DFT results

formula  system  theory  remark  radial force constant k<sub>r</sub> between Pt and each of its 4 nearest C neighbours [eV/Å²]
diamond (carbon)  Pt substitutional, net charge: +1, unpaired electrons: 1  hybrid DFT (HSE06)  rough, as its electronic state depends on the k-points; the force constants are rough  31.5